Computed values

According to DFT-PBEsol, an indium atom occupying a zinc lattice site (site 1 of 3) in orthorhombic Ba2Ge3PdZn4 (C222) (on 1 of 12 sublattice sites) has an electronic DOS in a window of about ±0.4 eV centered on the Fermi energy of 0.286 states/eV per atom.
According to DFT-PBEsol, an arsenic atom occupying a phosphorus lattice site in trigonal P3Pd6Y2 (P31m) (on 1 of 9 sublattice sites) has an electronic DOS in a window of about ±0.4 eV centered on the Fermi energy of 0.418 states/eV per atom.
According to DFT-PBEsol, a gold atom occupying a copper lattice site (site 3 of 4) in rhombohedral Co3Cu4 (R3m) (doped with 6.25% gold) has an electronic DOS in a window of about ±0.4 eV centered on the Fermi energy of 0.744 states/eV per atom, a spin polarisation in the vicinity of the Fermi level of -51.15 %, a net μ_spin per cell of 19 μB and a maximum spin magnetic moment on a single atom of 1.658 μB.
According to DFT-PBEsol, a molybdenum atom occupying a tungsten lattice site in hexagonal B4RuW (P-6m2) (on 1 of 4 sublattice sites) has an electronic DOS in a window of about ±0.4 eV centered on the Fermi energy of 0.305 states/eV per atom.
At the DFT-PBEsol level, a zirconium atom occupying a hafnium lattice site (site 1 of 2) in rhombohedral CHf2Se (R3m) (on 1 of 14 sublattice sites) shows an electronic DOS in a window of about ±0.4 eV centered on the Fermi energy of 0.167 states/eV per atom.
At the MS1 level, a germanium atom occupying a thallium lattice site in cubic Li3Tl (Fm-3m) (on 1 of 8 sublattice sites) shows an electronic DOS in a window of about ±0.4 eV centered on the Fermi energy of 0.366 states/eV per atom.
At the DFT-HSE06 level, a neutral Se vacancy (site 2 of 2) in ScSe (P63/mmc) (32-atom cell) shows an electronic DOS in a window of about ±0.4 eV centered on the Fermi energy of 0.381 states/eV per atom.
According to DFT-PBEsol, an iridium atom occupying a cobalt lattice site (13-fold site) in tetragonal Co2Ti3 (P4/mmm) (on 1 of 16 sublattice sites) (remark: doubtful) has an electronic DOS in a window of about ±0.4 eV centered on the Fermi energy of 1.097 states/eV per atom, a net μ_spin per cell of 8.273 μB and a maximum spin magnetic moment on a single atom of 0.930 μB.
According to optPBE-vdW, β-diniobium carbide (P-31m) has an electronic DOS in a window of about ±0.4 eV centered on the Fermi energy of 0.507 states/eV per atom.
According to AM05, Ta3B2 (P4/mbm) has an electronic DOS in a window of about ±0.4 eV centered on the Fermi energy of 0.291 states/eV per atom.
According to DFT-HSE06, Y substituting for Ba in BaMg2Si2 (I4/mmm) (1 in 5) has an electronic DOS in a window of about ±0.4 eV centered on the Fermi energy of 0.276 states/eV per atom.
According to PBEsol+SOC, YScZnIn (P42/mmc) has an electronic DOS in a window of about ±0.4 eV centered on the Fermi energy of 0.736 states/eV per atom.
According to DFT-PBEsol, a nitrogen atom occupying a carbon lattice site (next to 2 Ge and 2 Si) in monoclinic C2Ge3Si7 (Cm) (on 1 of 6 sublattice sites) has an electronic DOS in a window of about ±0.4 eV centered on the Fermi energy of 0.114 states/eV per atom.
At the N12 level, tetragonal MnNi2Pd9 (P4/mmm) shows an electronic DOS in a window of about ±0.4 eV centered on the Fermi energy of 1.409 states/eV per atom, a spin polarisation in the vicinity of the Fermi level of -26.43 % and a maximum spin magnetic moment on a single atom of 3.803 μB.
According to BEEF-vdW, a gold atom occupying a copper lattice site in orthorhombic CuMgO2 (Cmme) (on 1 of 8 sublattice sites) has an electronic DOS in a window of about ±0.4 eV centered on the Fermi energy of 0.258 states/eV per atom.
According to DFT-r2SCAN, a neutral oxygen interstitial defect in triclinic IrLaZn11 (P-1) (cell size N_atoms = 26) has an electronic DOS in a window of about ±0.4 eV centered on the Fermi energy of 0.332 states/eV per atom.
According to HSE03, a zinc atom occupying a copper lattice site in tetragonal CuHfPt6 (P4/mmm) (on 1 of 4 sublattice sites) has an electronic DOS in a window of about ±0.4 eV centered on the Fermi energy of 0.623 states/eV per atom.
At the DFT (LDA) level, neutral interstitial aluminum in trigonal Al3AsN2 (P3m1) (cell size N_atoms = 48) shows an electronic DOS in a window of about ±0.4 eV centered on the Fermi energy of 0.135 states/eV per atom.
At the DFT-HSE06 level, hexagonal AlCeCu (P-62m) shows an electronic DOS in a window of about ±0.4 eV centered on the Fermi energy of 0.458 states/eV per atom, a spin polarisation in the vicinity of the Fermi level of 3.51 % and a maximum spin magnetic moment on a single atom of 0.995 μB.
At the r2SCAN+D3(BJ)-ATM level, a neutral ruthenium-on-magnesium antisite defect in orthorhombic MgO4Ru (Pnc2) (cell size N_atoms = 24) shows an electronic DOS in a window of about ±0.4 eV centered on the Fermi energy of 0.624 states/eV per atom.
At the AM05 level, ScPt12Sn3 (P4/mmm) shows an electronic DOS in a window of about ±0.4 eV centered on the Fermi energy of 0.440 states/eV per atom.
According to DFT-r2SCAN, K substituting for Sr in SrNiSn3 (I4mm) (1 in 5) has an electronic DOS in a window of about ±0.4 eV centered on the Fermi energy of 0.357 states/eV per atom.
According to DFT-r2SCAN, a bismuth atom occupying a tin lattice site (next to 1 Ge, 2 Si and 1 Sn) in triclinic GeSi2Sn2 (P-1) (on 1 of 12 sublattice sites) has an electronic DOS in a window of about ±0.4 eV centered on the Fermi energy of 0.165 states/eV per atom.
At the DFT-HSE06 level, a lead atom occupying an indium lattice site in tetragonal In2La2OSc2 (I4/mmm) (on 1 of 10 sublattice sites) shows an electronic DOS in a window of about ±0.4 eV centered on the Fermi energy of 0.480 states/eV per atom.
At the DFT-r2SCAN level, a vanadium atom occupying a titanium lattice site (site 2 of 3) in monoclinic In6Ti5 (C2/m) (on 1 of 15 sublattice sites) shows an electronic DOS in a window of about ±0.4 eV centered on the Fermi energy of 0.660 states/eV per atom, a spin polarisation in the vicinity of the Fermi level of 6.40 % and a maximum spin magnetic moment on a single atom of 2.515 μB.
According to DFT-PBEsol, a neutral carbon-on-arsenic antisite defect in hexagonal AsC2Hf4In (P-6m2) (cell size N_atoms = 32) has an electronic DOS in a window of about ±0.4 eV centered on the Fermi energy of 0.439 states/eV per atom.
At the v2-sregTM level, hexagonal Co12P7Sc2 (P-6) (remark: doubtful: the average over energy may be far from the value at the Fermi level itself, and can even change the other way) shows an electronic DOS in a window of about ±0.4 eV centered on the Fermi energy of 0.523 states/eV per atom and a spin polarisation in the vicinity of the Fermi level of 8.90 %.
According to DFT-r2SCAN, a neutral aluminum vacancy defect (11-fold site) in hexagonal Al6BaPt4 (P-6m2) (cell size N_atoms = 33) has an electronic DOS in a window of about ±0.4 eV centered on the Fermi energy of 0.365 states/eV per atom.
At the DFT-r2SCAN level, a neutral tantalum-on-iridium antisite defect in cubic Cu4IrTa (F-43m) (cell size N_atoms = 24) shows an electronic DOS in a window of about ±0.4 eV centered on the Fermi energy of 0.606 states/eV per atom.
According to DFT-PBEsol, tetragonal Ga2In9Mg (P4/mmm) has an electronic DOS in a window of about ±0.4 eV centered on the Fermi energy of 0.446 states/eV per atom.
According to GAM, a neutral hafnium-on-titanium antisite defect in rhombohedral Hf2RhTi3 (R-3m) (cell size N_atoms = 24) has an electronic DOS in a window of about ±0.4 eV centered on the Fermi energy of 1.285 states/eV per atom.
At the DFT-HSE06 level, monoclinic InLa4Rh (C2/c) shows an electronic DOS in a window of about ±0.4 eV centered on the Fermi energy of 0.781 states/eV per atom.